DFT results

LAK run on Ga8TeSe5S2 [P1] finished: calculated widest gap near the Fermi level = 1.649 eV, calculated gap between filled and empty levels = 1.649 eV